Simulation summary

## Mn7PtN2 in P4/mmm
r²SCAN results
Drude plasma energy ħΩ_p: 1.91 eV
rms band velocity at the Fermi level: 1.88 ×10⁵ m/s
ρλ: 28.0 ×10⁻¹⁶ Ω m²
minimum plasma frequency: 0.41 eV
largest intraband plasma frequency: 2.32 eV
ρ × λ (best axis): 19.1 ×10⁻¹⁶ Ω m²